First-principles data

At the RPBE//rev-vdW-DF2 level, HCl* → Cl* + H* on Si-terminated IrSi(011) (b < a < c setting) with 12.7 F/nm² preadsorbed (in-plane cell area 1.57 nm²) (remark: the layer has a lower arrangement that the search missed; the surface itself rearranges; counts from the reactant's rearranged layer; the search may have missed a lower arrangement of the layer; may include a further rebuilding of the surface; the layer is metastable; any barrier to entering the layer is left out; only an estimate, as no saddle converged) shows an apparent activation barrier, referenced to the gas-phase reactant of 0.68 eV.

According to HSE06 on r²SCAN geometries, an O atom (bonded to 4 Zn; 3.72 Å from the defect) at interstitial H (charge +1; as a hydroxyl; nearest metals Zn at 2.4 Å, Zn at 2.5 Å, Zn at 2.5 Å, Ga at 3.0 Å and Zn at 3.0 Å) in a-GaZnO (Ga:Zn = 1:1) (remark: such values missed their lab check; a learned potential made the glass) has a ¹⁷O NMR quadrupolar coupling parameter C_Q of 1.65 MHz.

According to HSE06-D3(BJ)//r²SCAN+rVV10, the ligand transfer F* + Ga(CH3)3 → CH3* + GaF(CH3)2, which hands CH3 to a top Hf atom (originally bonded to 6 F) on HfF4(100) (1.52 nm² cell) (remark: not checked against measurements) has an energy of the deepest well located, relative to the separated reactants of -1.20 eV and a ΔE (most strongly bound state found → separated products) of 2.11 eV.

According to ωB97X-D3(BJ), gaseous As(NEtMe)2(OH)⁻ (doublet, anion of: bis(ethylmethylamino)(hydroxy)arsine) (remark: the ion is at best metastable) has a shortest center-to-ligand As-N distance of 1.868 Å, a longest center-to-ligand As–N distance of 2.034 Å, an As-O internuclear distance of 2.056 Å, a ∠N–As–N of 88 degrees, a smallest angle between As–N and As–O bonds at the same As atom of 87 degrees and a max. bond angle N-As-O of 159 degrees.